Calculated properties

Mg on Mo's site in free-standing monolayer 2H-MoTe2 was studied in r2SCAN+rVV10, where its ground-state charge for electron chemical potential at midgap equals -1 e.
Within r2SCAN+rVV10, W_Se adjacent to V_Se in the same Se plane, free-standing 2H-WSe$_{2}$ single layer is found to have a ground-state charge for electron chemical potential at midgap of 0.00 e.
interstitial carbon within the layer of free-standing single-layer 2H-MoS$_{2}$ was studied in DFT-HSE06 (remark: a charge is only barely stable), where its ground-state charge for electron chemical potential at midgap equals 0.00 e, its most positive stable charge state equals 2 e and its lowest thermodynamically stable charge state equals 0.00 e.
Within DFT-HSE06, Rh on Pt's site in free-standing monolayer 1T-PtS2 is found to have a ground-state charge for electron chemical potential at midgap of -1 e, a most positive stable charge state of 0.00 e and a lowest thermodynamically stable charge state of -1 e.
Within r2SCAN+rVV10, interstitial sulfur within the layer of free-standing single-layer 2H-WS$_{2}$ is found to have a ground-state charge for electron chemical potential at midgap of 0.00 e.
an adatom of Na on free-standing monolayer h-BN was studied in dielectric-dependent range-separated hybrid r2SCAN (remark: a further charge may be stable), where its ground-state charge for electron chemical potential at midgap equals 1 e, its most positive stable charge state equals 1 e and its lowest thermodynamically stable charge state equals 0.00 e.
Within r2SCAN+rVV10, a vacancy on the S site of free-standing puckered single-layer SnS is found to have a ground-state charge for electron chemical potential at midgap of 0.00 e.
Within DFT-HSE06, Ga-substitutional Ge in freestanding ML GaS is found to have a ground-state charge for electron chemical potential at midgap of 1 e, a most positive stable charge state of 1 e and a lowest thermodynamically stable charge state of -1 e.